DFT results

Crystal & Symmetry & System & Functional & Remark & Result \\
\hline
ordered GeS$_{0.5}$Se$_{0.25}$Te$_{0.25}$ & - & neutral Ge antisite on the Te site in a sheet, 32-atom supercell & PBE+rVV10L & - & calculated largest spacing between adjacent energy levels near the Fermi level 0.660 eV; calculated occupied-unoccupied gap 0.000 eV \\
ordered W$_{0.5}$Mo$_{0.5}$SeTe & P3m1, #156 & neutral Mo antisite on the Te site (next to 3 Mo), 24-atom supercell & HSE06 & doubtful & calculated largest spacing between adjacent energy levels near the Fermi level 0.594 eV \\